When the (110) facet of Heusler ScPd2Al (outermost layer ScPd2Al, subsurface ScPd2Al) is calculated with r2SCAN, the vacuum work function is 4.01 eV.
When the (001) surface of BaCdSb2 in I4/mmm (ending in half a plane of Ba over 2 Sb) is calculated with r²SCAN+rVV10, the vacuum work function is 1.22 eV.
We ran r2SCAN on the (101) surface of HfTiPd2Cu2In2 in P-4m2 (ending in 2 Cu over HfTi) and found that its vacuum work function is 4.42 eV.
When the (20-1) facet of Ca2NiPtO6 in No. 12 (outermost layer half a layer of Ni, subsurface 2 O) is calculated with r2SCAN, the vacuum work function is 4.55 eV.
When the (101) facet of layered perovskite Sr2RuO4 in No. 139 (outermost layer O, subsurface Sr) is calculated with r2SCAN, the vacuum work function is 3.72 eV.
When the (101) surface of Ag2CuAsSe4 in I-4 (ending in Se over Cu) is calculated with r²SCAN+rVV10, the vacuum work function is 5.68 eV.
When the (20-1) surface of Cr5S8 in C2/m (ending in half a plane of Cr over 3 S) is calculated with r2SCAN, the vacuum work function is 5.14 eV.
When the (100) facet of UB12 in No. 225 (outermost layer 4 B, subsurface 4 B) is calculated with r2SCAN, the vacuum work function is 5.33 eV. Experimentally, UB12 (Fm-3m) has a work function of 2.89 eV (extrapolated to 0 K from linear high-temperature dependence).
When the (111) facet of HfSn in No. 198 (outermost layer half a layer of Sn, subsurface Hf) is calculated with r2SCAN, the vacuum work function is 3.88 eV.
We ran r2SCAN on the (110) facet of Sr6Mg23 in No. 225 (outermost layer 2 Sr, subsurface half a layer of Mg and 2 Mg) and found that its vacuum work function is 3.07 eV.
When the (100) facet of Cu3Au-type Ni3In (outermost layer 2 Ni, subsurface NiIn) is calculated with r2SCAN, the vacuum work function is 4.66 eV.
We ran r2SCAN on the (10-2) facet of La3AsO3 in No. 12 (outermost layer LaO3, subsurface La) and found that its vacuum work function is 2.45 eV.
We ran r2SCAN on the (10-10) facet of VGe2 in No. 180 (outermost layer half a layer of Ge, subsurface Ge) and found that its vacuum work function is 4.52 eV.
We ran r2SCAN on the (0001) surface of VMoC in P3m1 (ending in V over C) and found that its vacuum work function is 4.53 eV.
When the (101) surface of LaMoAsO in P4/nmm (ending in La over MoO) is calculated with r2SCAN, the vacuum work function is 2.45 eV.
When the (10-10) facet of LaPdP in No. 194 (outermost layer PdP, subsurface 2 La) is calculated with r2SCAN, the vacuum work function is 3.91 eV.
We ran r²SCAN+rVV10 on the (110) facet of Ag2HgSnTe4 in No. 121 (outermost layer Ag2Te2, subsurface HgSnTe2) and found that its vacuum work function is 5.41 eV.
We ran r2SCAN on the (10-11) facet of Ca2Pd3Ge in No. 166 (outermost layer half a layer of Pd, subsurface Ca) and found that its vacuum work function is 2.80 eV.
We ran r2SCAN on the (010) facet of La2Ag3Ga in No. 25 (outermost layer half a layer of LaAg2, subsurface LaAgGa) and found that its vacuum work function is 3.02 eV.
When the (0001) facet of SrLaPd4In2 in No. 187 (outermost layer Sr, subsurface Pd) is calculated with r2SCAN, the vacuum work function is 2.45 eV.
When the (0001) facet of α-Zr (outermost layer Zr, subsurface Zr) is calculated with r2SCAN, the vacuum work function is 4.24 eV. Experimentally, Zr (P63/mmc) has a work function of 4.13 eV (compact iodide-process wire after prolonged annealing, thermionic emission).
When the (001) surface of Ag3SnSe2S2 in C2 (ending in Ag over Se) is calculated with r²SCAN+rVV10, the vacuum work function is 5.52 eV.
When the (10-11) facet of Y3Co11B4 in No. 191 (outermost layer YCo3B, subsurface Co) is calculated with r2SCAN, the vacuum work function is 3.62 eV.
We ran r2SCAN on the (110) facet of filled skutterudite BaPt4Ge12 (outermost layer 2 Ge, subsurface Pt2Ge2) and found that its vacuum work function is 4.60 eV.
We ran r2SCAN on the (10-11) facet of MnSn in No. 191 (outermost layer Sn, subsurface MnSn) and found that its vacuum work function is 4.52 eV.
When the (110) facet of NaPb3 in No. 221 (outermost layer 2 Pb, subsurface NaPb) is calculated with r2SCAN, the vacuum work function is 3.89 eV.
When the (101) surface of SrFeCoGe2 in I-4m2 (ending in half a plane of Sr over Fe) is calculated with r2SCAN, the vacuum work function is 2.50 eV.
We ran r2SCAN on the (104) facet of Ir4Ge5 in No. 116 (outermost layer Ge, subsurface Ge and Ge) and found that its vacuum work function is 4.78 eV.
When the (100) facet of Ti3AuH3 in No. 223 (outermost layer TiH, subsurface Ti2AuH2) is calculated with r2SCAN, the vacuum work function is 3.48 eV.
When the (100) facet of ScRhAu2 in No. 123 (outermost layer half a layer of RhAu, subsurface ScAu) is calculated with r2SCAN, the vacuum work function is 4.60 eV.
We ran r2SCAN on the (0001) facet of NiAs-type NbS in No. 194 (outermost layer half a layer of S, subsurface Nb) and found that its vacuum work function is 5.09 eV.
When the (001) surface of FeCoGa in I4mm (ending in half a plane of Ga over Fe) is calculated with r2SCAN, the vacuum work function is 4.41 eV.